First-principles data

| crystal | symmetry | system | theory | remark | result |
|---|---|---|---|---|---|
| TaRh₂(0 0 1) surface | Cmcm, no. 63 | thickness t = 5.8 Å | DFT-PBEsol | - | work function 4.80 eV |
| CdCN2 | R-3m | (11-20) surface, 15.9 Å film | hybrid DFT (HSE06) | - | calculated minimum direct energy gap 3.355 eV |
| RuCd₂C₆N₆ | P-31m, no. 162 | substitutional arsenic on the nitrogen site, dopant: As, 5.56% | evGW0@r2SCAN | - | calculated widest DOS gap near the Fermi level E_F 3.954 eV; calculated electronic gap between occupied and empty levels 3.954 eV |
| WIr₃(1 1 1) surface | Pm-3m, no. 221 | thickness t = 8.9 Å | hybrid DFT (HSE06) | - | calculated VBM–CBM gap 0.00 eV |
| ordered Hf₀.₅Ti₀.₅S₀.₅Se₁.₅ | Pm, no. 6 | sheet, thickness of 3 layers | HSE06+D3(BJ) | - | calculated minimum direct energy gap 0.653 eV |
| NbV₂C(0 1 0) surface | Cmcm, no. 63 | thickness t = 8.8 Å | r2SCAN+D3(BJ)-ATM | - | E_surf 3.34 J/m² |
| Hf₅ZrN₆ | P-6, no. 174 | - | v2-sregTM | - | density of states within about 0.4 eV of the Fermi energy 0.529 states/eV per atom |
| ZrMo₄ | - | (100) film, ~7 Å thick ({210} of the parent cubic lattice) | vdW-DF2 | - | work function 3.95 eV |
| Ga3AlN3P | R3m | As substituting for N, 1 in 12 | DFT (r2SCAN) | - | energy of substitution 1.26 eV |
| LaNiSi₂ | R-3m, no. 166 | - | TM | - | density of states within about 0.2 eV of the Fermi energy 0.400 states/eV per atom; Fermi-surface average of v_F 5.417 10⁵ m/s |
| Ti₃WAl₂C₂ | P3m1, no. 156 | substitutional silver on the titanium site (site 2 of 3), 1 of 12 replaced | DFT (r2SCAN) | - | energy of substitution 4.12 eV |
| In5Al3Sb8 | Cm | neutral Sb interstitial, 48-atom cell, from the pure elements | DFT (r2SCAN) | - | energy of formation 2.53 eV |
| La9In3C2 | P-3m1 | neutral N interstitial, 28-atom cell | WC | - | density of states within about 0.4 eV of the Fermi energy 0.759 states/eV per atom |
| LaSc3Zn4 | P4/mmm | Mg substituting for Sc (site 2 of 3), 1 in 12 | DFT-PBEsol | - | energy of substitution 0.21 eV |
| Ca₇Mg₂SN₅ | P1, no. 1 | two widely spaced dopants | MACE-MPA-0+D3(BJ) (machine-learned potential) | doubtful: the cells may differ in a second way, such as a distortion that only some of them made, so their differences needn't come from the stated change | pair interaction energy (negative = attractive) 0.417 eV |
| Cs₂PdI₂Cl₄(1 0 0) surface | I4/mmm, no. 139 | thickness t = 12.1 Å | DFT (r2SCAN) | - | E_surf 0.15 J/m² |
| MnCr2TeO8 | Cmmm | neutral O vacancy (next to 2 Cr and 1 Te), 24-atom cell | DFT-PBEsol | not the ground state | density of states within about 0.4 eV of the Fermi energy 0.389 states/eV per atom; spin polarization P close to the Fermi level 45.66 %; total magnetization of the cell 15.7 μB; largest local magnetic moment (spin contribution) 2.391 μB |
| Ca₃FeN₃ | Cmcm, no. 63 | - | PBEsol+SOC | - | net spin moment 0.32 μB/atom |
| delafossite PdCoO2 | R-3m | Lu substituting for Pd, 1 in 7 | r2SCAN+SOC | - | density of states within about 0.4 eV of the Fermi energy 0.213 states/eV per atom |
| LaAt₃ | - | substitutional bromine on the astatine site (2-fold site) in a sheet, 1 of 24 replaced | PET-MAD-S 1.6 (machine-learned potential) | - | energy of substitution -0.89 eV |
| LaPtInGa₂ | P4/nmm, no. 129 | neutral lanthanum vacancy, supercell of 30 atoms | DFT (r2SCAN) | - | density of states within about 0.4 eV of the Fermi energy 0.463 states/eV per atom |
| ScTi₅Zn₇ | R3m, no. 160 | - | DFT-PBEsol | - | density of states within about 0.4 eV of the Fermi energy 0.945 states/eV per atom; spin polarization P close to the Fermi level -6.08 %; largest local magnetic moment (spin contribution) 1.069 μB; energy of mixing ΔE_mix (reference states: Sc₆Zn₇ and Ti₆Zn₇, both in space group R-3m) 19.39 meV atom⁻¹ |
| Sc2MnMoO6 | R3 | - | rSCAN | - | net spin moment 0.43 μB/atom |
| Mg₃La₃Pt₂Pd(10-10) surface | P-62m, no. 189 | thickness t = 19.8 Å | DFT-PBEsol | - | work function 2.78 eV |